Compound, Symmetry, System, Theory, Remark, Result
CoFeMn₂, "Pmm2, #25", "rhenium dopant on a manganese site (next to 2 Co, 4 Fe and 6 Mn), 1 in 16", HSE06, -, density of states within about 0.4 eV of the Fermi level 0.738 states/eV per atom
HfNiP₂, "P4/nmm, #129", "neutral phosphorus interstitial, 32-atom cell", rVV10, "doubtful: the average over energy may be far from the value at the Fermi level itself, and can even change the other way", density of states within about 0.4 eV of the Fermi level 0.404 states/eV per atom
Rh₄Sr₂GeSb₃, "P4̄m2, #115", "neutral rhodium vacancy (site 1 of 3), 30-atom cell", PBEsol, -, density of states within about 0.4 eV of the Fermi level 0.599 states/eV per atom
Ir₂HfSc₂, "P3̄m1, #164", -, TPSS, -, density of states within about 0.4 eV of the Fermi level 0.613 states/eV per atom
AuMgSb, "I4̄m2, #119", under -2% of biaxial strain in the (001) plane, PBEsol, -, density of states within about 0.4 eV of the Fermi level 0.179 states/eV per atom
Fe₃VZr₂, "P6₃/mmc, #194", "tin dopant on a vanadium site, 1 in 6", r²SCAN, doubtful, density of states within about 0.4 eV of the Fermi level 0.770 states/eV per atom; spin polarisation near the Fermi level 9.47 %; net spin moment of the cell 24.2 μB; largest spin moment on one atom 2.477 μB
NiHf₄Si, "P4/mcc, #124", -, PBEsol, -, density of states within about 0.4 eV of the Fermi level 0.944 states/eV per atom; shear modulus (Hill average) 47.39 GPa; Young's modulus (Hill average) 128.1 GPa; elastic constant C11 222.3 GPa; elastic constant C12 132.6 GPa; elastic constant C13 91.72 GPa
RuTi₂, "Cmcm, #63", "neutral titanium antisite on the ruthenium site, 36-atom cell", HISS, -, density of states within about 0.4 eV of the Fermi level 0.486 states/eV per atom
Al₃Cu₃Pt₄, "P3m1, #156", "neutral platinum vacancy (next to 5 Al, 3 Cu and 3 Pt), 30-atom cell", HSE06, -, density of states within about 0.4 eV of the Fermi level 0.287 states/eV per atom
MnP-type PtSi, -, "magnesium dopant on a silicon site, 1 in 16", HSE12s, -, density of states within about 0.4 eV of the Fermi level 0.185 states/eV per atom
Pt₇Rh₂, "P3̄1m, #162", "neutral platinum vacancy (next to 10 Pt and 2 Rh), 27-atom cell", PBEsol, -, density of states within about 0.4 eV of the Fermi level 1.493 states/eV per atom
BiCu₆PS₈, "F4̄3m, #216", -, LDA, -, density of states within about 0.4 eV of the Fermi level 0.367 states/eV per atom
PbMg₂Ba₂Ge, "Imma, #74", -, rSCAN, -, density of states within about 0.4 eV of the Fermi level 0.146 states/eV per atom
D022 Al₃V, "I4/mmm, #139", "zirconium dopant on an aluminum site (site 2 of 2), 6.67% Zr", r²SCAN, -, density of states within about 0.4 eV of the Fermi level 0.367 states/eV per atom
AlGa₃La₃, "P1̄, #2", "strontium dopant on a lanthanum site (next to 4 Al and 7 Ga), 1 in 12", PBEsol, -, density of states within about 0.4 eV of the Fermi level 0.685 states/eV per atom
Ta₂BP, "P6₃/mmc, #194", "neutral phosphorus interstitial, 32-atom cell", HSE06, -, density of states within about 0.4 eV of the Fermi level 0.241 states/eV per atom
Sc₅YS₆, "C2/m, #12", "neutral yttrium antisite on the scandium site (site 2 of 3), 36-atom cell", PBEsol, -, density of states within about 0.4 eV of the Fermi level 0.502 states/eV per atom
half-Heusler PtYbSb, -, -, HSE06, -, density of states within about 0.4 eV of the Fermi level 1.355 states/eV per atom
FePd7, Fm-3m, -, r2SCAN+rVV10, -, density of states within about 0.4 eV of the Fermi level 0.973 states/eV per atom; spin polarisation near the Fermi level -48.99 %; largest spin moment on one atom 3.624 μB
Pt₁₂Mg₃Ge, "P4/mmm, #123", -, HSE06, -, density of states within about 0.4 eV of the Fermi level 0.546 states/eV per atom
Sc6Sb3AsSe2, C2/m, "neutral Sc vacancy (site 2 of 2), 36-atom cell", r²SCAN, -, density of states within about 0.4 eV of the Fermi level 0.270 states/eV per atom
Ti3FeAl3Si2, P31m, -, HSE12s, -, density of states within about 0.4 eV of the Fermi level 0.426 states/eV per atom
Zr₃Hf₃CN₅, "Pmm2, #25", "neutral nitrogen vacancy (site 5 of 5), 24-atom cell", r2SCAN+rVV10, -, density of states within about 0.4 eV of the Fermi level 0.279 states/eV per atom
CaIrCoSi2, I-4m2, -, LDA, -, density of states within about 0.4 eV of the Fermi level 0.412 states/eV per atom
MoWNb₂Se₈, "P1, #1", "neutral niobium vacancy (site 1 of 2), 24-atom cell", r2SCAN-L, "doubtful: the cells may differ in a second way, such as a distortion that only some of them made, so their differences needn't come from the stated change", density of states within about 0.4 eV of the Fermi level 0.433 states/eV per atom
Al₅NiY, "P4/mmm, #123", "hafnium dopant on an yttrium site, 1 in 4", r2SCAN+SOC, -, density of states within about 0.4 eV of the Fermi level 0.297 states/eV per atom
Ti₄Si₃Ge, "P2/m, #10", -, HSE06, -, density of states within about 0.4 eV of the Fermi level 0.399 states/eV per atom
Al₃NiPt₂, "P4̄m2, #115", "gallium dopant on an aluminum site (site 1 of 3), 1 in 12", HSE06, -, density of states within about 0.4 eV of the Fermi level 0.370 states/eV per atom
ZnAuLa₂Si₂, "P6̄m2, #187", -, HSE06, -, density of states within about 0.4 eV of the Fermi level 0.544 states/eV per atom
Ti₂WNbO₈, "Cmm2, #35", "neutral interstitial hydrogen, 24-atom cell", SG4, -, density of states within about 0.4 eV of the Fermi level 0.462 states/eV per atom
Sn7Ge3Si4, Cm, -, HSE06, -, density of states within about 0.4 eV of the Fermi level 0.097 states/eV per atom
Chevrel-phase Mo₆NaSe₈, -, "neutral selenium vacancy (next to 4 Mo), 30-atom cell", PBEsol, -, density of states within about 0.4 eV of the Fermi level 0.513 states/eV per atom